Computed values

[HSEsol] Sc4Ni5Zn (space group P4/mmm): DOS near E_F (about ±0.2 eV) = 0.429 states/eV per atom
[MS1] Pt3Ag5 (space group R-3m), Au substituting for Ag (site 1 of 3), 1 in 20 (remark: doubtful: it includes the strain energy of another functional's geometry): substitutional energy = -0.05 eV
[PBEsol] LiNbSO (space group C2/m) (remark: doubtful: the cells may differ in a second way, such as a distortion that only some of them made, so their differences needn't come from the stated change): conduction-band effective mass = 0.80 m_0
[WC] Ba2MgSeO6 (space group Fm-3m), neutral interstitial H atom, 40-atom cell: M_tot per cell = 0.925 Bohr magnetons, maximum atom-resolved spin moment = 0.158 Bohr magnetons
[HSE06] CaAu10Ag2 (space group P-1), neutral Ag vacancy, 26-atom cell: DOS near E_F (about ±0.4 eV) = 0.216 states/eV per atom
[rMS-RPBEl] Ti3VMoC5 (space group Cm): formation energy per atom = -0.65 eV per atom
[r²SCAN] Rh2Al3 (space group P-3m1), neutral Al vacancy (6-fold site), 30-atom cell, Al-rich: defect formation enthalpy ΔH_f = 3.04 eV
[PBEsol] CdZn2SSe2 (space group Cm): average volume per atom = 23.1 Å³ per atom